Calculations on Sc on Zr's site next to Ta on Zr's site in monoclinic ZrO2 (P21/c) (in its lowest form at each charge) with HSEsol (remark: not checked against measurements) yield a relaxation volume at charge -1, Fermi level at the top of the valence band of -0.7 Å3 and an Ω_rel for q = -1 with EF at the conduction-band minimum of -1.8 Å3. With r2SCAN, we obtain for F at a vacancy trap on the Ti sublattice of Ti₅Si₃ (P6₃/mcm) (the lowest of the inequivalent Ti sites, F next to 5 Ti) (remark: rough, from a coarse k-mesh) a defect relaxation volume of 0.2 Å3. With HSE06, we obtain for Nb on Hf's site next to Si on Hf's site in monoclinic HfO2 (P21/c) (in its lowest form at each charge) (remark: not checked against measurements) a relaxation volume at charge +1, Fermi level at the top of the valence band of -5.3 Å3, an Ω_rel for q = +1 with EF at the conduction-band minimum of -5.2 Å3, a formation energy shift per percent of tensile biaxial (001) strain, q = +1, at EF = EV of 165 meV/% and a formation energy change per unit tensile strain under [100] uniaxial stress, q = +1, EF at the valence band maximum of 34 meV/%. With HSE06, we obtain for Mo incorporated on the Sn sublattice (Mo_Sn) in rutile SnO₂ (P4₂/mnm) (in its lowest form at each charge) (remark: not checked against measurements) a relaxation volume at charge +2, Fermi level at the top of the valence band of -4.4 Å3, an Ω_rel for q = +2 with EF at the conduction-band minimum of 13.3 Å3, a formation energy shift per percent of tensile biaxial (001) strain, q = +2, at EF = EV of 57 meV/% and a formation energy change per unit tensile strain under [100] uniaxial stress, q = +2, EF at the valence band maximum of 12 meV/%. Calculations on a N interstitial paired with the Al vacancy (Nᵢ–V_Al) in Al₂Ti (Cmmm) (vacancy on the 2d Al site, in a hole beside the vacant site, with the a axis shorter than b) with r2SCAN yield a relaxation volume in a 216-site supercell of 1.1 Å3, a nearest defect atom–Al distance of 1.93 angstrom, a N–vacancy-centre distance of 2.10 angstrom and a Bader charge on the N point-defect atom of -2.48 e. Calculations on C incorporated on the O sublattice paired with Fe incorporated on the Ga sublattice (C_O–Fe_Ga) in monoclinic Ga₂O₃ (in its lowest form at each charge) with r2SCAN (remark: not checked against measurements) yield a relaxation volume at charge +1, Fermi level at the top of the valence band of 4.8 Å3 and an Ω_rel for q = +1 with EF at the conduction-band minimum of 12.0 Å3. Calculations on Hf incorporated on the Al sublattice paired with a H interstitial (Hf_Al–Hᵢ) in α-Al₂O₃ (R-3c) (in its lowest form at each charge) with DD-r²SCAN (remark: the pair may not be bound; not checked against measurements) yield a relaxation volume at charge +2, Fermi level at the top of the valence band of 16.1 Å3, an Ω_rel for q = +2 with EF at the conduction-band minimum of 32.2 Å3, a formation energy shift per percent of tensile biaxial (001) strain, q = +2, at EF = EV of -157 meV/%, a lowest slope of formation energy vs. tensile strain among defect orientations, uniaxial stress along [100], charge +2, Fermi level at the valence band maximum of -83 meV/% and an upper limit over orientations of the formation energy vs. tensile strain slope, uniaxial stress along [100], charge +2, Fermi energy at the valence band edge of -9 meV/%. With HSE06, we obtain for Sc on Al's site next to Y on Al's site in wurtzite AlN (P63mc) (in its lowest form at each charge) (remark: not checked against measurements) a relaxation volume ΔV_rel of the 0 charge state of 19.2 Å3, a dE_f/dε for biaxial strain in the (001) plane, tension positive, q = 0 of -494 meV/%, a rate of change of the formation energy with uniaxial-stress tensile strain along [100], q = 0, lowest value over orientations of -180 meV/% and a maximum ∂E_form/∂ε over orientations, uniaxial tension along [100] with lateral relaxation, charge state 0 of -173 meV/%. With HSE06, we obtain for As incorporated on the Si sublattice paired with S incorporated on the C sublattice (As_Si–S_C) in 4H-SiC (P6₃mc) (in its lowest form at each charge) (remark: the pair may not be bound; not checked against measurements) a relaxation volume at charge +2, Fermi level at the top of the valence band of 13.2 Å3, an Ω_rel for q = +2 with EF at the conduction-band minimum of 13.9 Å3, a formation energy shift per percent of tensile biaxial (001) strain, q = +2, at EF = EV of -393 meV/% and a formation energy change per unit tensile strain under [100] uniaxial stress, q = +2, EF at the valence band maximum of -156 meV/%. Calculations on Hf incorporated on the Y sublattice paired with N incorporated on the O sublattice (Hf_Y–N_O) in cubic Y₂O₃ (Ia-3) (in its lowest form at each charge) with r2SCAN (remark: not checked against measurements) yield a relaxation volume at charge -1, Fermi level at the top of the valence band of -2.4 Å3 and an Ω_rel for q = -1 with EF at the conduction-band minimum of -6.7 Å3. With r2SCAN, we obtain for B trapped at a vacancy of Ti in Ti2AlN (P63/mmc) (B next to 4 Al and 5 Ti, one Al atom moved from its own site to a site of Ti) (remark: rough, from a coarse k-mesh) a defect relaxation volume of -7.9 Å3. Calculations on Sr incorporated on the Hf sublattice paired with Ti incorporated on the Hf sublattice (Sr_Hf–Ti_Hf) in HfZrO₄ (Pc) (an ordered alloy, in its lowest form at each charge) with HSE06 (remark: the pair may not be bound; not checked against measurements) yield a relaxation volume at charge -3, Fermi level at the top of the valence band of 15.6 Å3 and an Ω_rel for q = -3 with EF at the conduction-band minimum of 10.4 Å3. Calculations on Al on Si's site next to N on O's site in alpha-quartz SiO2 (P3221) (in its lowest form at each charge) with r2SCAN (remark: the pair may not be bound; not checked against measurements) yield a relaxation volume at charge -1, Fermi level at the top of the valence band of 12.1 Å3 and an Ω_rel for q = -1 with EF at the conduction-band minimum of -2.9 Å3. With DD-r²SCAN, we obtain for a Mo interstitial (Moᵢ) in GaN (in the lowest form on its migration path) (remark: not checked against measurements) a relaxation volume at charge +3, Fermi level at the top of the valence band of 18.8 Å3 and an Ω_rel for q = +3 with EF at the conduction-band minimum of 36.9 Å3. With HSE06, we obtain for Al incorporated on the Si sublattice paired with P incorporated on the Si sublattice (Al_Si–P_Si) in zircon-type HfSiO₄ (in its lowest form at each charge) (remark: not checked against measurements) a relaxation volume ΔV_rel of the 0 charge state of 2.9 Å3, a dE_f/dε for biaxial strain in the (001) plane, tension positive, q = 0 of -33 meV/% and a strain derivative of the defect formation energy under uniaxial tension along [100], charge state 0 of -16 meV/%. Calculations on N on O's site next to a vacancy of Sc in cubic Sc2O3 (Ia-3) (in its lowest form at each charge) with r2SCAN (remark: not checked against measurements) yield a relaxation volume at charge +1, Fermi level at the top of the valence band of 0.7 Å3 and an Ω_rel for q = +1 with EF at the conduction-band minimum of 2.0 Å3. With DD-r²SCAN, we obtain for Mg on In's site next to N on O's site in bixbyite In2O3 (Ia-3) (in its lowest form at each charge) (remark: the pair may not be bound; not checked against measurements) a relaxation volume at charge -1, Fermi level at the top of the valence band of -0.6 Å3 and an Ω_rel for q = -1 with EF at the conduction-band minimum of -6.3 Å3. Calculations on Sn on Si's site near Si on Co's site in CoSi2 (Fm-3m) with r2SCAN yield a relaxation volume in a 192-site supercell of 18.3 Å3, a nearest defect atom–Co distance of 2.41 angstrom and a Bader charge on the Sn point-defect atom of 0.54 e. With r2SCAN, we obtain for He at a vacancy trap on the Al sublattice of AuAl₂ (Fm-3m) (He next to 7 Al and 6 Au) (remark: rough, from a coarse k-mesh) a defect relaxation volume of 1.1 Å3. Calculations on Ga incorporated on the Mg sublattice paired with a H interstitial (Ga_Mg–Hᵢ) in MgO (in its lowest form at each charge) with DD-r²SCAN (remark: not checked against measurements) yield a relaxation volume at charge -2, Fermi level at the top of the valence band of 25.7 Å3, an Ω_rel for q = -2 with EF at the conduction-band minimum of 4.9 Å3, a formation energy shift per percent of tensile biaxial (001) strain, q = -2, at EF = EV of -405 meV/%, a lowest slope of formation energy vs. tensile strain among defect orientations, uniaxial stress along [110], charge -2, Fermi level at the valence band maximum of -193 meV/% and an upper limit over orientations of the formation energy vs. tensile strain slope, uniaxial stress along [110], charge -2, Fermi energy at the valence band edge of -187 meV/%. Calculations on Se on Si's site next to interstitial O in diamond cubic Si (Fd-3m) (in its lowest form at each charge) with DD-r²SCAN yield a relaxation volume ΔV_rel of the 0 charge state of 15.0 Å3, a lower bound over defect orientations of the formation energy change per unit tensile biaxial strain in the (001) plane, defect charge 0 of -137 meV/%, a max. slope of formation energy vs. (001) biaxial tensile strain across orientational variants of the defect, charge 0 of -78 meV/%, a rate of change of the formation energy with uniaxial-stress tensile strain along [110], q = 0, lowest value over orientations of -104 meV/% and a maximum ∂E_form/∂ε over orientations, uniaxial tension along [110] with lateral relaxation, charge state 0 of -21 meV/%. With RPBE, we obtain for a substitutional Y atom (Y_Nb) in Nb (remark: the same calculation in PBEsol missed its lab check) a defect relaxation volume of 10.3 Å3, a biaxial strain coefficient of the formation energy, (110) plane, tensile strain positive of -55 meV/% and a dE_f/dε (uniaxial stress ∥ [100], tensile ε > 0) of -31 meV/%. Calculations on C trapped at a vacancy of Nb in NbN (P-6m2) (C next to 1 N, host N displaced off the lattice sites) with r2SCAN (remark: rough, from a coarse k-mesh) yield a defect relaxation volume of -0.4 Å3. Calculations on Ca incorporated on the La sublattice paired with N incorporated on the O sublattice (Ca_La–N_O) in rhombohedral perovskite LaAlO₃ (in its lowest form at each charge) with DD-r²SCAN (remark: rough, as the host's stress is far from linear; depends on the cell's size; not checked against measurements) yield a relaxation volume at charge +3, Fermi level at the top of the valence band of 9.4 Å3 and an Ω_rel for q = +3 with EF at the conduction-band minimum of 5.4 Å3.